Simulation summary

| compound | symmetry | system | method | specific surface energy [J m⁻²] |
|---|---|---|---|---|
| ordered K0.5Na0.5P(101) slab | P212121, No. 19 | - | r²SCAN | 0.27 |
| In4AsP3 | P-43m | (100) surface | r2SCAN+rVV10 | 1.00 |
| Ba7I2F12(001) slab | I4/mmm, No. 139 | - | r²SCAN | 0.04 |
| HfMo(210) slab | Pm-3m, No. 221 | - | r²SCAN | 2.19 |